| crystal | symmetry | theory | effective mass of electrons [m_e] |
|---|---|---|---|
| La2Co2O7 | I-4 | r²SCAN+U | 1.20 |
| Tl2BaSn2S4 | C2/m | r²SCAN+rVV10 | 0.32 |
| GeV4S8 | F-43m | DFT (r2SCAN) | 0.93 |
| Ni2MnSnO6 | R3 | r²SCAN+U | 2.10 |
| Ra2EuSbO6 | Fm-3m | DFT (r2SCAN) | 4.70 |
| C21H21ClSn | R3 | r²SCAN+rVV10 | 4.20 |
| BaCaNb4O12 | P4/mmm | DFT (r2SCAN) | 0.46 |
| C12H10N2NiO4 | C2/c | r²SCAN+rVV10 | 2.20 |